- slab model of the monoclinic HfO2 (-111) surface (P21/c, free-standing, 6 cation layers), with 2 H2O taken up on each face, doped with 1 Ti for Hf per 44 Å² cell, dopants in the second cation layer: PBEsol on r²SCAN+rVV10 geometries (remark: not checked against measurements) doping reaction energy (reactant: rutile TiO2, by-product: monoclinic HfO2) 0.275 eV per Ti
- amorphous phase of In-Ga-Zn-O with 2:1:3 cation stoichiometry, O atom (bonded to 2 In and 2 Zn; 3.32 Å from the defect) at an O vacancy holding one H (charge -1; as H on metal; the missing O was bonded to 2 In and 2 Zn; nearest metals Zn at 1.5 Å, In at 1.7 Å, Zn at 2.1 Å, In at 2.5 Å and In at 3.5 Å): r²SCAN (remark: such values missed their lab check; a learned potential made the glass; it may ionize in a larger cell; metals trap two of the electrons, and in HSE06 such forms are almost never as stable as charge +1; the sign means little, as η is near 1) ¹⁷O C_Q -1.81 MHz, electric-field-gradient (EFG) asymmetry η 0.90
- RuCp2 adsorbed on β-Si3N4(0001) with 6.0 Si-H and 6.0 NH per nm², molecular adsorbate, areal density 0.67 nm⁻²: RPBE-D3//r²SCAN+rVV10 (remark: not checked against measurements) E_ads (negative for stable adsorption) -0.63 eV
- amorphous In-Ga-Zn oxide (In:Ga:Zn = 10:1:1), In atom (bonded to 5 O and 1 H; to 5 O without the defect; 2.08 Å from the defect) at interstitial H (charge -1; as H on metal; nearest metals Zn at 1.9 Å, Ga at 2.0 Å, In at 2.1 Å, In at 3.1 Å and In at 3.1 Å): LAK on r²SCAN geometries (remark: such values missed their lab check, which had only other elements; a learned potential made the glass; usually not the lowest form at this charge; the sign means little, as η is near 1) ¹¹⁵In NMR quadrupolar coupling parameter C_Q -117 MHz